Compound & Symmetry & System & Functional & D(E) averaged from about 0.4 eV below to about 0.4 eV above E$_F$ [states/eV per atom] \\
\hline
RuB & P-6m2 & Pb substituting for Ru, 1 in 18 & optB86b-vdW & 0.339 \\